compound & case & functional & remark & result \\
\hline
α-cristobalite SiO2(101) slab with single (Q3) silanols at a coverage of 4.9 nm⁻² & O atom (in C3H11AlNO3; bonded to 2 O) of the adsorbed product of the step O-AlH2(NMe3)* + O3 → O-AlH(NMe3)(OOOH)* (earlier: AlH3(NMe3) binds at O-H and loses H as H2), 0.61 nm⁻² coverage & r2SCAN+rVV10 & the product may have lower forms & length of the shortest oxygen–oxygen bond 1.43 angstrom; maximum bond distance r_max(O–O) 1.44 angstrom; z − z(top heavy atom of the adsorbate-free surface) 2.6 angstrom \\
gaseous MoCl3(NCMe)⁻ & triplet, rearranged, anion of: (acetonitrile)trichloromolybdenum & ωB97X-D3(BJ) & - & zero-point vibrational energy 1.366 eV \\
reaction Ru(Me-amd)2(CO)2* + H* → Ru(Me-amd)(CO)2* + HMe-amd* on Ru(0001) & HMe-amd: N,N'-dimethylacetamidine, Me-amd: N,N'-dimethylacetamidinate & rev-vdW-DF2 & this method missed its lab check; the saddle is only one stage's, and another may be higher; the barrier may be far too high, as the path may not begin at the reactant's lowest pose; DFT didn't follow the whole path & activation energy relative to the separately adsorbed reactants 1.87 eV \\
greenockite (cadmium sulphide) & K interstitial defect, K chemical potential of 0 eV relative to its elemental reference & r2SCAN+rVV10 with HSE06 band edges + a hydrogenic model with r2SCAN's band mass & a lower state may be missing; not checked against measurements & defect formation energy at the valence band maximum (q = 0) 0.25 eV \\